Calculated properties

Formula	Symmetry	Method	Remark	Heat of formation [eV atom⁻¹]	lab value
L12 TiIr3	Pm-3m	DFT-r2SCAN	-	-0.78	-
Tl₂MnBr₄Cl₂	#139	DFT-PBEsol	-	-0.90	-
PdPt5Ge3	Amm2	PET-OMat-S (machine-learned potential)	-	-0.40	-
Co-Pt-Ni compound CoPt₅Ni₄	#123	SevenNet-0 (machine-learned potential)	-	-0.09	-
Pt-Ni-Cu compound Pt₅NiCu₆	#71	DFT-r2SCAN	doubtful: it includes the strain energy of another functional's geometry	-0.12	-
MgIr2O6	P42/mnm	DFT-HSE06	doubtful: it includes the strain energy of another functional's geometry	-1.09	-
Rh-Al compound Rh₃Al₄	#166	vdW-DF3-opt1	doubtful: it includes the strain energy of another functional's geometry	-0.90	-
lanthanum ruthenium selenide (La₅RuSe₄)	#87	DFT-PBEsol	-	-1.60	-
scandium aluminum germanide (ScAlGe)	#139	OFR2	-	-0.62	-
calcium molybdenum oxide (Ca₂MoO₅)	#5	DFT-HSE06	-	-2.61	-
Ca₃Bi₃As₂PSe₂S	#1	AM05	doubtful: it includes the strain energy of another functional's geometry	-0.93	-
Pd4Ag3Ga	I4/mmm	DFT-HSE06	doubtful: it includes the strain energy of another functional's geometry	-0.36	-
Mg-Bi compound Mg₈Bi	#139	MS-PBEl	doubtful: it includes the strain energy of another functional's geometry	-0.05	-
lanthanum platinum germanide (La₃Pt₂Ge₄)	#12	DFT-HSE06	doubtful: it includes the strain energy of another functional's geometry	-1.15	-
KZrTe2	R3m	MACE-MPA-0 (machine-learned potential)	-	-1.00	-
MgCdHgZnS4	I-4	DFT-HSE06	-	-0.86	-
Cs₂As₂P	#69	PBEsol+D3(BJ)	-	-0.52	-
B-V₂O₅	-	vdW-DF	doubtful: it includes the strain energy of another functional's geometry	-2.55	V2O5 (orthorhombic, Pmmn): formation enthalpy -1551 kJ/mol (298 K)
SrPbScBiO₆	#146	DFT-PBEsol	-	-2.12	-
α-CaAlF₅	-	DFT-HSE06	-	-3.90	-
CuBi3O6	P2/m	r2SCAN+D4	-	-1.13	-
bismuth tantalum oxide (Bi₄Ta₂O₁₁)	#2	DFT-r2SCAN	-	-2.10	-
cadmium telluride (CdTe)	#136	MACE-MPA-0+D3(BJ) (machine-learned potential)	-	-0.30	CdTe (F-43m): formation enthalpy -92 kJ/mol (298 K)
tin silicide (SnSi₃)	#1	DFT-HSE06	-	0.26	-